First-principles data

Ta3VCr7Al (P3m1), neutral Cr vacancy (site 2 of 3), 36-atom cell
functional: GAM
DOS within ~0.4 eV of EF: 0.949 states/eV per atom

LaAg8Te6 (R-3, #148), Sb-on-Ag substitution (7-fold site), substitution level 1/16
functional: r2SCAN+rVV10
DOS within ~0.4 eV of EF: 0.073 states/eV per atom

B2 CoGa (Pm-3m, #221), Rh-on-Ga substitution, substitution level 1/16
functional: MS-PBEl
DOS within ~0.4 eV of EF: 0.644 states/eV per atom

Lu3BiO3 (C2/m), Sn substituting for Bi, 1 in 4
functional: PBEsol
DOS within ~0.4 eV of EF: 0.081 states/eV per atom

L12 FePd3, Ag-on-Pd substitution, substitution level 1/24
functional: r2SCAN
DOS within ~0.4 eV of EF: 0.741 states/eV per atom
spin polarization ratio near the Fermi energy: -47.34 %
total spin moment per cell: 35.01 Bohr magnetons
highest spin magnetic moment among all atomic sites: 3.494 Bohr magnetons

Zr5P2Se4 (C2/m), Sc substituting for Zr (site 1 of 3), 1 in 15
functional: HSE06+D3(BJ)
DOS within ~0.4 eV of EF: 0.270 states/eV per atom

AlB2-type YB2 (P6/mmm, #191)
functional: AM05
DOS within ~0.4 eV of EF: 0.357 states/eV per atom

TaW2CrN4 (P1, #1), neutral missing W atom (site 2 of 2), 32-atom host supercell
functional: mBEEF
DOS within ~0.4 eV of EF: 0.242 states/eV per atom
spin polarization ratio near the Fermi energy: -2.50 %
total spin moment per cell: 0.442 Bohr magnetons
highest spin magnetic moment among all atomic sites: 2.944 Bohr magnetons